Simulation summary

Within PBEsol, KAgO2 (P2/m) is found to have a bulk modulus of 51 GPa.
A bromine dopant on a fluorine site (site 2 of 5) in BaAgF5 (P-1) (1-in-20 replacement) was studied in LDA, where its calculated widest gap near the Fermi level equals 3.903 eV and its calculated gap between filled and empty levels equals 0.848 eV.